Calculated properties

Formula & Symmetry & Functional & Energy of formation [eV per atom] \\
\hline
potassium nickel nitride (K5Ni3N3) & P-62m, no. 189 & DFT-r2SCAN & -0.1 \\